First-principles data

GeCl4 + SiH(CH3)3 → GeHCl3 + SiCl(CH3)3 ligand-exchange transition state in the gas phase, singlet-state reaction / ωB97X-D3(BJ) / absolute frequency of the imaginary mode 204 cm⁻¹ / d(Ge–Si) of the additional bond between the reactants 3.08 Å / Ge–Si Mayer BO (additional inter-reactant bond) 0.14 / Hirshfeld fragment charge (first reactant) -0.24 e
WCl5 + Si(OH)(OSiH3)3 → W(OH)Cl4 + SiCl(OSiH3)3 transition state (gas phase), doublet path; second reactant: a molecular model of a lone silanol; surface modeled: silica / ωB97X-D3(BJ) / absolute frequency of the imaginary mode 67 cm⁻¹ / Hirshfeld fragment charge (first reactant) 0.03 e / spin density summed over the first reactant's atoms 0.99
transition state of the gas-phase reaction HfCpCl3 + cyclo[NHSiH2NHSiH2] → Hf(cyclo[NSiH2NHSiH2])Cl3 + CpH, singlet path; second reactant: a molecular model of a silazane ring of two Si; surface modeled: silicon nitride / ωB97X-D3(BJ) / absolute frequency of the imaginary mode 1254 cm⁻¹ / Hirshfeld fragment charge (first reactant) -0.02 e
the transition state of the gas-phase protolysis MoOCl4 + HN(CH3)2 → MoO(N(CH3)2)Cl3 + HCl, singlet path / ωB97X-D3(BJ) / absolute frequency of the imaginary mode 912 cm⁻¹ / Hirshfeld fragment charge (first reactant) -0.11 e
activated complex of the insertion SnCl4(g) + SiF2(g) → Sn(SiClF2)Cl3(g), singlet-state reaction / ωB97X-D3(BJ) / absolute frequency of the imaginary mode 148 cm⁻¹ / Hirshfeld fragment charge (first reactant) -0.06 e
transition state of the gas-phase ligand exchange Pt(MeCp)(CH3)3 + BCl3 → Pt(MeCp)(CH3)2Cl + BCl2CH3, singlet-state reaction / ωB97X-D3(BJ) / absolute frequency of the imaginary mode 116 cm⁻¹ / Hirshfeld fragment charge (first reactant) 0.56 e
transition state of the gas-phase reaction MoO2Br2 + HOSiH2OSiH2OH → MoO(OSiH2OSiH2OH)(OH)Br2, singlet path; second reactant: a molecular model of a pair of neighbouring silanols; surface modeled: silica / ωB97X-D3(BJ) (remark: another of the model's groups binds in the highest saddle, which may lie too low) / absolute frequency of the imaginary mode 1327 cm⁻¹ / d(Mo–O) of the additional bond between the reactants 2.48 Å / Mo–O Mayer BO (additional inter-reactant bond) 0.22 / Hirshfeld fragment charge (first reactant) 0.02 e
the transition state of the gas-phase ligand exchange Pt(CH2CHCH2)2 + SiH2Cl2 → Pt(CH2CHCH2)Cl + SiH2ClCH2CHCH2, singlet path, step 1 of 2 / ωB97X-D3(BJ) / absolute frequency of the imaginary mode 110 cm⁻¹ / d(Pt–Si) of the additional bond between the reactants 2.69 Å / Pt–Si Mayer BO (additional inter-reactant bond) 0.36 / Hirshfeld fragment charge (first reactant) 0.28 e